Computed values

formula	system	method	remark	result
amorphous In-Zn oxide (In:Zn = 2:1)	O atom (bonded to 3 In and 1 Zn; 3.38 Å from the defect) at an O vacancy (charge +2; the missing O was bonded to 4 In and 1 Zn; nearest metals In at 2.3 Å, In at 2.3 Å, Zn at 2.4 Å, In at 2.4 Å and In at 2.5 Å)	DFT (r2SCAN)	such values missed their lab check; a learned potential made the glass	C_Q (e²qQ/h) of ¹⁷O 2.54 MHz; electric field gradient asymmetry parameter 0.58
non-crystalline In–Ga–Zn oxide with [In]:[Ga]:[Zn] = 2:1:1	O atom (bonded to 2 Ga and 1 Zn; 2.98 Å from the defect) at two interstitial H from a split H2 (charge 0; as one H on metal and a hydroxyl; the metals nearest to either H are In at 1.7 Å, Zn at 2.5 Å, Ga at 2.6 Å, In at 2.6 Å and Ga at 3.0 Å)	HSE06 on r2SCAN geometries	such values missed their lab check; a learned potential made the glass; the structure isn't a minimum in HSE06	C_Q (e²qQ/h) of ¹⁷O 4.45 MHz
a-In-Zn-O (cation ratio In:Zn = 1:2)	O atom (bonded to 2 In and 2 Zn; 3.04 Å from the defect) at an O vacancy with one H 2.9 Å away (charge -1; as H on metal; the missing O was bonded to 1 In and 3 Zn; the metals nearest to the vacant site are Zn at 1.5 Å, Zn at 1.6 Å, Zn at 1.9 Å, In at 2.7 Å and In at 2.9 Å)	DFT (r2SCAN)	such values missed their lab check; a learned potential made the glass; metals trap two of the electrons, and in HSE06 such forms are almost never as stable as charge +1	C_Q (e²qQ/h) of ¹⁷O -3.89 MHz; electric field gradient asymmetry parameter 0.22
a-Ga-Zn-O (cation ratio Ga:Zn = 1:2)	O atom (bonded to 1 Ga and 3 Zn; 3.20 Å from the defect) at an O vacancy (charge 0; the missing O was bonded to 1 Ga and 3 Zn; nearest metals Ga at 1.4 Å, Zn at 1.6 Å, Zn at 2.2 Å, Zn at 2.3 Å and Zn at 3.2 Å)	DFT (r2SCAN)	such values missed their lab check; a learned potential made the glass; the sign means little, as η is near 1	C_Q (e²qQ/h) of ¹⁷O -2.29 MHz; electric field gradient asymmetry parameter 0.99
amorphous In-Ga oxide (In:Ga = 1:2)	O atom (bonded to 3 In and 1 Ga; 3.18 Å from the defect) at an O vacancy (charge 0; the missing O was bonded to 2 Ga; nearest metals Ga at 1.6 Å, Ga at 1.7 Å, Ga at 2.6 Å, In at 3.3 Å and In at 3.5 Å)	LAK on r2SCAN geometries	such values missed their lab check; a learned potential made the glass	C_Q (e²qQ/h) of ¹⁷O 1.29 MHz
amorphous In-Ga-Zn oxide (In:Ga:Zn = 2:3:1)	O atom (bonded to 1 In and 2 Ga; 3.09 Å from the defect) at an O vacancy holding one H (charge +1; as H on metal; the missing O was bonded to 3 In; nearest metals In at 2.0 Å, In at 2.1 Å, In at 2.4 Å, Ga at 3.1 Å and Zn at 3.3 Å)	HSE06 on r2SCAN geometries	such values missed their lab check; a learned potential made the glass	C_Q (e²qQ/h) of ¹⁷O 6.11 MHz
a-In-Ga-O (cation ratio In:Ga = 1:1)	O atom (bonded to 2 In and 1 Ga; 2.37 Å from the defect) at an O vacancy holding one H (charge +1; as H on metal; the missing O was bonded to 2 In and 2 Ga; nearest metals Ga at 1.6 Å, In at 2.2 Å, In at 2.3 Å, Ga at 2.6 Å and Ga at 3.6 Å)	DFT (r2SCAN)	such values missed their lab check; a learned potential made the glass	C_Q (e²qQ/h) of ¹⁷O 4.81 MHz; electric field gradient asymmetry parameter 0.14
amorphous In-Ga-Zn oxide (In:Ga:Zn = 1:3:6)	O atom (bonded to 1 Ga and 3 Zn; to 1 Ga and 2 Zn without the defect; 2.59 Å from the defect) at an O vacancy (charge 0; the missing O was bonded to 1 Ga and 3 Zn; nearest metals Ga at 1.4 Å, Zn at 1.7 Å, Zn at 1.8 Å, Zn at 2.5 Å and Zn at 3.5 Å)	HSE06 on r2SCAN geometries	such values missed their lab check; a learned potential made the glass	C_Q (e²qQ/h) of ¹⁷O 4.69 MHz
a-In-Zn-O (cation ratio In:Zn = 1:3)	O atom (neighbours Zn at 1.95 Å (which has 4 O), In at 2.06 Å (5 O), In at 2.11 Å (6 O), Zn at 2.25 Å (4 O); 2.61 Å from the defect) at an O vacancy with one H 2.1 Å away (charge -1; as H on metal; the missing O was bonded to 2 In and 2 Zn; the metals nearest to the vacant site are Zn at 1.7 Å, In at 2.0 Å, Zn at 2.3 Å, In at 2.6 Å and Zn at 2.6 Å)	HSE06 on r2SCAN geometries	such values missed their lab check; a learned potential made the glass; it may ionize in a larger cell; metals trap two of the electrons, and in HSE06 such forms are almost never as stable as charge +1	C_Q (e²qQ/h) of ¹⁷O -2.22 MHz; electric field gradient asymmetry parameter 0.70
a-Ga-Zn-O (cation ratio Ga:Zn = 2:1)	O atom (neighbours Ga at 1.90 Å (which has 4 O), Ga at 1.91 Å (4 O), Ga at 1.93 Å (4 O); 2.78 Å from the defect) at an O vacancy (charge 0; the missing O was bonded to 2 Ga and 1 Zn; nearest metals Ga at 1.7 Å, Zn at 1.7 Å, Ga at 2.4 Å, Ga at 3.2 Å and Ga at 3.5 Å)	HSE06 on r2SCAN geometries	such values missed their lab check; a learned potential made the glass	C_Q (e²qQ/h) of ¹⁷O 6.33 MHz; electric field gradient asymmetry parameter 0.15
non-crystalline In–Ga–Zn oxide with [In]:[Ga]:[Zn] = 1:1:2	O atom (bonded to 1 In, 1 Ga and 1 Zn; 3.33 Å from the defect) at an O vacancy holding one H (charge -1; as H on metal; the missing O was bonded to 1 In, 1 Ga and 2 Zn; nearest metals In at 1.7 Å, Zn at 2.1 Å, Zn at 2.2 Å, Ga at 2.6 Å and Ga at 3.5 Å)	HSE06 on r2SCAN geometries	such values missed their lab check; a learned potential made the glass; metals trap two of the electrons, and in HSE06 such forms are almost never as stable as charge +1	C_Q (e²qQ/h) of ¹⁷O -3.47 MHz
amorphous In-Ga-Zn oxide (In:Ga:Zn = 1:4:1)	O atom (bonded to 1 In and 2 Ga; 3.43 Å from the defect) at an O vacancy with one H 2.6 Å away (charge -1; as H on metal; the missing O was bonded to 1 In and 2 Ga; the metals nearest to the vacant site are Ga at 1.4 Å, In at 1.9 Å, Ga at 2.1 Å, Zn at 3.1 Å and Ga at 3.4 Å)	DFT (r2SCAN)	such values missed their lab check; a learned potential made the glass; metals trap two of the electrons, and in HSE06 such forms are almost never as stable as charge +1	C_Q (e²qQ/h) of ¹⁷O 5.28 MHz; electric field gradient asymmetry parameter 0.59
non-crystalline In–Ga–Zn oxide with [In]:[Ga]:[Zn] = 3:2:1	O atom (bonded to 2 In, 1 Ga and 1 Zn; to 3 In, 1 Ga and 1 Zn without the defect; 3.92 Å from the defect) at interstitial H (charge -1; as a hydroxyl; nearest metals Ga at 2.3 Å, Ga at 2.5 Å, In at 2.6 Å, In at 3.1 Å and In at 3.2 Å)	HSE06 on r2SCAN geometries	such values missed their lab check; a learned potential made the glass; metals trap two of the electrons, and in HSE06 such forms are almost never as stable as charge +1; includes a lasting rearrangement of the glass	C_Q (e²qQ/h) of ¹⁷O 2.70 MHz
a-In-Ga-O (cation ratio In:Ga = 2:1)	O atom (bonded to 2 In and 1 Ga; 2.56 Å from the defect) at an O vacancy with one H 4.4 Å away (charge +1; as H on metal; the missing O was bonded to 1 In and 2 Ga; the metals nearest to the vacant site are Ga at 2.1 Å, Ga at 2.5 Å, In at 2.7 Å, In at 3.1 Å and Ga at 3.2 Å)	LAK on r2SCAN geometries	such values missed their lab check; a learned potential made the glass	C_Q (e²qQ/h) of ¹⁷O 4.53 MHz
amorphous In-Ga oxide (In:Ga = 1:5)	O atom (bonded to 1 In and 2 Ga; 1.95 Å from the defect) at interstitial H (charge +1; as a hydroxyl; nearest metals Ga at 2.4 Å, Ga at 2.6 Å, Ga at 2.9 Å, Ga at 2.9 Å and In at 3.1 Å)	DFT (r2SCAN)	such values missed their lab check; a learned potential made the glass; includes a lasting rearrangement of the glass; the sign means little, as η is near 1	C_Q (e²qQ/h) of ¹⁷O -4.22 MHz; electric field gradient asymmetry parameter 0.92
amorphous In-Ga-Zn oxide (In:Ga:Zn = 3:1:1)	O atom (bonded to 1 In and 2 Ga; 2.80 Å from the defect) at an O vacancy with one H 3.4 Å away (charge -1; as H on metal; the missing O was bonded to 2 In, 1 Ga and 1 Zn; the metals nearest to the vacant site are In at 1.9 Å, In at 1.9 Å, In at 2.5 Å, Zn at 2.5 Å and Ga at 3.3 Å)	DFT (r2SCAN)	such values missed their lab check; a learned potential made the glass; metals trap two of the electrons, and in HSE06 such forms are almost never as stable as charge +1	C_Q (e²qQ/h) of ¹⁷O 4.63 MHz; electric field gradient asymmetry parameter 0.44